Simulation summary

K2Cu3FeF12 (potassium copper iron fluoride) (P-1)
functional: r²SCAN+U
magnetic moment at the Fe site: 3.98 μB